NiSi2 (nickel disilicide) (Fm-3m), (110) surface, 3.8 Å thick
functional: r2SCAN meta-GGA
remark: doubtful
DOS within ~0.2 eV of E_F: 0.248 states/eV per atom

LiCuHBr (R3m), (11-20) surface, 3.8 Å film
functional: DFT (PBEsol)
VBM depth below vacuum: 5.33 eV

Zn3MgCd2O6 (P1)
functional: r2SCAN meta-GGA
hole eff. mass (directional harmonic avg.): 0.603 m_e
mixing enthalpy with respect to R3 CdZn2O3 and R3 CdMg2O3: -0.821 meV per atom

SrCa3O4 (R-3m), (11-20) surface, 3.4 Å film
functional: DFT (PBEsol)
E_vac − E_CBM: 1.40 eV